rVV10 gives GeSc₂Te₄ in R3m a density of states within about 0.2 eV of the Fermi level of 0.210 states/eV per atom.

DFT (r2SCAN) predicts that NaSrTa₂O₆ in Cmmm has a density of states within about 0.2 eV of the Fermi level of 0.176 states/eV per atom.

DFT-PBEsol gives Au₃Ag₂ in P4/mmm (keeping the Li₃Ag₂ lattice) a density of states within about 0.2 eV of the Fermi level of 0.248 states/eV per atom.

In experiments on FePd3 (AuCu3 type, Pm-3m), the ordered moment is 2.73 μB (for Fe, literature value, atomic order possibly incomplete). SCAN predicts that FePd₃ in Pmmm has a density of states within about 0.2 eV of the Fermi level of 0.593 states/eV per atom, a mean Fermi velocity of 4.726 10⁵ m/s, a spin polarisation near the Fermi level of -54.05 % and a largest spin moment on one atom of 3.381 μB.

DFT-PBEsol gives Hg₃Sb in Pmm2 (keeping the Ag₃Sb lattice) a density of states within about 0.2 eV of the Fermi level of 0.401 states/eV per atom and a mean Fermi velocity of 9.933 10⁵ m/s.

DFT-PBE predicts that RhSi in P2₁/c (biaxial ε_∥ = -0.75%, (001) plane) has a density of states within about 0.2 eV of the Fermi level of 0.098 states/eV per atom, an energy relative to the unstrained cell of 1.733 meV/atom and a mean in-plane stress, positive in tension of -2.695 GPa.

DFT (r2SCAN) gives BaSrNb2O6 in P4/mmm (at 5 GPa) a density of states within about 0.2 eV of the Fermi level of 0.249 states/eV per atom.

DFT-PBEsol gives B2 AlNi in Pm-3m a density of states within about 0.2 eV of the Fermi level of 0.414 states/eV per atom.

LDA (VWN) gives alpha-Sn in Fd-3m (remark: doubtful) a density of states within about 0.2 eV of the Fermi level of 0.103 states/eV per atom.

WC predicts that antifluorite Mg₂Pb (remark: doubtful) has a density of states within about 0.2 eV of the Fermi level of 0.086 states/eV per atom.

DFT (LDA) predicts that Ti in Im-3m (at 1.5 GPa) has a density of states within about 0.2 eV of the Fermi level of 2.236 states/eV per atom and a mean Fermi velocity of 3.046 10⁵ m/s.

PBE+D3(BJ) gives CdGeN₂ in R3m (at 12 GPa) (remark: doubtful) a density of states within about 0.2 eV of the Fermi level of 0.086 states/eV per atom.

PBE+D3(BJ) predicts that Sb₄As₃I₃ in C2/m (biaxial ε_∥ = -2%, (001) plane) has a density of states within about 0.2 eV of the Fermi level of 0.451 states/eV per atom, an energy relative to the unstrained cell of 3.689 meV/atom and a mean in-plane stress, positive in tension of -0.923 GPa.

DFT-PBE gives Pt3PdGeSi3 in Pm (+0.8% biaxial strain in the (001) plane) a density of states within about 0.2 eV of the Fermi level of 0.256 states/eV per atom, an energy relative to the unstrained cell of 1.318 meV/atom and a mean in-plane stress, positive in tension of 1.777 GPa.

DFT (LDA) predicts that Bi in P4/nmm (at 3 GPa) has a density of states within about 0.2 eV of the Fermi level of 0.525 states/eV per atom and a mean Fermi velocity of 14.29 10⁵ m/s.

r2SCAN+rVV10 predicts that Y4PSe3 in Pm-3m (remark: doubtful) has a density of states within about 0.2 eV of the Fermi level of 0.457 states/eV per atom.

Measurements on LaVO3 (phase not stated) find an ordered moment of 1.3 μB (for V, C-type antiferromagnetic phase, approximate). MS2 gives LaVO₃ in Pm3̄m a density of states within about 0.2 eV of the Fermi level of 0.562 states/eV per atom, a spin polarisation near the Fermi level of 99.86 % and a largest spin moment on one atom of 1.712 μB.

DFT-PBE predicts that LaCu₂Sn₂ in P4/nmm (under uniaxial strain of +4.5% in the [001] direction) (remark: doubtful: the k-mesh, or the interpolation on it, may be too coarse) has a density of states within about 0.2 eV of the Fermi level of 0.396 states/eV per atom.

AM05 gives δ-NbN (keeping the ZrN lattice) a density of states within about 0.2 eV of the Fermi level of 0.532 states/eV per atom.

rVV10 predicts that NbSi3C2Ge2 in P3m1 has a density of states within about 0.2 eV of the Fermi level of 0.369 states/eV per atom.

vdW-DF-cx gives Hf₂TaNb₂C₅ in C2/m a density of states within about 0.2 eV of the Fermi level of 0.318 states/eV per atom.

DFT-PBEsol gives Mn₆AgZnN₂ in P4/mmm (under uniaxial strain of +0.8% in the [100] direction) a density of states within about 0.2 eV of the Fermi level of 0.807 states/eV per atom, a spin polarisation near the Fermi level of -14.64 %, a largest spin moment on one atom of 3.182 μB, an energy relative to the unstrained cell of 0.549 meV/atom and a uniaxial stress, positive in tension of 2.001 GPa.

DFT-PBEsol gives PtRhCo₂ in P2/m a density of states within about 0.2 eV of the Fermi level of 1.411 states/eV per atom, a mean Fermi velocity of 2.362 10⁵ m/s, a spin polarisation near the Fermi level of -58.45 % and a largest spin moment on one atom of 1.926 μB.

DFT-PBE gives perovskite-type LaRh₃B a density of states within about 0.2 eV of the Fermi level of 0.738 states/eV per atom, a Drude plasma energy (mean over directions) of 3.981 eV and a resistivity times mean free path, ρλ (mean over directions) of 11.98 10⁻¹⁶ Ω m².

DFT-PBEsol gives NaCl-type ScP (at 12 GPa) a density of states within about 0.2 eV of the Fermi level of 0.134 states/eV per atom.

DFT-PBEsol predicts that Pt2Mo-type MoNi₂ (biaxial ε_∥ = +2%, (001) plane) has a density of states within about 0.2 eV of the Fermi level of 0.724 states/eV per atom, a mean Fermi velocity of 3.920 10⁵ m/s, an energy relative to the unstrained cell of 13.38 meV/atom and a mean in-plane stress, positive in tension of 9.026 GPa.

DFT (LDA) predicts that ZrMoN₂ in R3̄m (under uniaxial strain of +4.5% in the [11̄00] direction) has a density of states within about 0.2 eV of the Fermi level of 0.627 states/eV per atom and a mean Fermi velocity of 3.724 10⁵ m/s.

Measurements on unstrained VPt3 (phase not stated) find an ordered moment of 1 μB (for V, 1.7 K, atomically ordered). DFT-PBE gives VPt₃ in Pm3̄m (biaxial ε_∥ = -1.5%, (111) plane) a density of states within about 0.2 eV of the Fermi level of 1.098 states/eV per atom, a mean Fermi velocity of 2.592 10⁵ m/s, a spin polarisation near the Fermi level of 72.45 %, a largest spin moment on one atom of 1.424 μB, an energy relative to the unstrained cell of 10.53 meV/atom and a mean in-plane stress, positive in tension of -7.663 GPa.

rSCAN predicts that Sn₂SiGe₃ in Imm2 (biaxial ε_∥ = -0.5%, (001) plane) has a density of states within about 0.2 eV of the Fermi level of 0.026 states/eV per atom.

DFT-PBE gives FeCoB₂ in P2₁/m (under uniaxial strain of +3% in the [001] direction) a density of states within about 0.2 eV of the Fermi level of 0.641 states/eV per atom, a spin polarisation near the Fermi level of -65.09 % and a largest spin moment on one atom of 1.116 μB.

WC predicts that Mg₅Pb in R32 (remark: doubtful) has a density of states within about 0.2 eV of the Fermi level of 0.476 states/eV per atom.

DFT-PBE gives TiAl in P6̄m2 a density of states within about 0.2 eV of the Fermi level of 1.248 states/eV per atom and a mean Fermi velocity of 2.943 10⁵ m/s.